Computed values

Q: What does HSE12s give for ZrAgIn in P63/mmc?
A: The theoretical band gap is 0.00 eV.

Task: estimate the DD-r2SCANH result for B3As2Sb in Imm2 (+3% uniaxial strain along [010]).
Answer: theoretical direct band gap 1.754 eV

Task: estimate the N12 result for VSi2I6 in C2/m (remark: doubtful: it includes the strain energy of another functional's geometry).
Answer: formation energy -0.07 eV atom⁻¹

Q: What does r2SCAN give for Sr2SeS in P4/mmm?
A: The mean atomic volume is 29.3 A^3/atom.